Simulation summary

| Formula | Space group | Case | Theory | Remark | Result |
|---|---|---|---|---|---|
| MgIr4 | - | (110)-oriented film, ~13 Å slab cut parallel to the {210} planes of the cubic parent structure | optB88-vdW | - | density of states within about 0.2 eV of the Fermi level 0.840 states/eV per atom |
| triclinic Cu8GaAl2(100) | P-1, no. 2 | 3.5 Å slab | HSE | - | density of states within about 0.2 eV of the Fermi level 0.284 states/eV per atom |
| trigonal Sn3Ge4C(11-20) | P3m1, no. 156 | 6.1 Å slab | GGA-PBEsol | doubtful | density of states within about 0.2 eV of the Fermi level 0.238 states/eV per atom |
| tetragonal V3Cr5 | P4/mmm, no. 123 | - | MS-B86bl | - | density of states within about 0.2 eV of the Fermi level 0.613 states/eV per atom |
| tetragonal Ca3Y(100) | P4/nmm, no. 129 | 9.4 Å slab | WC | - | density of states within about 0.2 eV of the Fermi level 1.349 states/eV per atom |
| orthorhombic SrLa5In6(100) | Immm, no. 71 | 8.3 Å slab | BLYP | - | density of states within about 0.2 eV of the Fermi level 1.160 states/eV per atom |
| Sr2Ni2As2N | C2/m | (010) surface, 4.0 Å film | r2SCAN+rVV10 | - | density of states within about 0.2 eV of the Fermi level 0.559 states/eV per atom |
| tetragonal Ta4W(100) | I4/m, no. 87 | 10.9 Å slab | r2SCAN+SOC | - | density of states within about 0.2 eV of the Fermi level 0.992 states/eV per atom |
| cubic MgZrZn2 | Fm-3m, no. 225 | - | r2SCAN+D3(BJ) | - | density of states within about 0.2 eV of the Fermi level 0.292 states/eV per atom; mean Fermi velocity 5.973 10⁵ m/s |
| monoclinic Fe5Ga | C2/m, no. 12 | - | HISS | - | density of states within about 0.2 eV of the Fermi level 0.315 states/eV per atom; spin polarisation near the Fermi level -36.15 %; largest spin moment on one atom 3.057 μB |
| tetragonal Nb8In(100) | I4/mmm, no. 139 | 19.7 Å slab | GGA-PBEsol | - | density of states within about 0.2 eV of the Fermi level 1.052 states/eV per atom |
| TaMoN2 | P-3m1 | (11-20) surface, 8.6 Å film | LDA | - | density of states within about 0.2 eV of the Fermi level 0.462 states/eV per atom |
| hexagonal Laves phase ZrV2(10-10) | - | 8.9 Å slab | HSE12s | - | density of states within about 0.2 eV of the Fermi level 1.091 states/eV per atom |
| rhombohedral InTeS2(11-20) | R-3m, no. 166 | 13.2 Å slab | BLYP | - | density of states within about 0.2 eV of the Fermi level 0.280 states/eV per atom |
| tetragonal V3Ni2 | I4/mmm, no. 139 | - | SCAN+rVV10 | - | density of states within about 0.2 eV of the Fermi level 0.874 states/eV per atom |
| HT-TiPtGe(001) | Pnma, no. 62 | 7.5 Å slab | GGA-PBEsol | - | density of states within about 0.2 eV of the Fermi level 0.956 states/eV per atom |